First-principles data

InLa8Mg2 (C2/m)
functional: r2SCAN
volume: 34.3 Å³ per atom

BiSSc2 (R-3m)
functional: PBEsol
volume: 21.1 Å³ per atom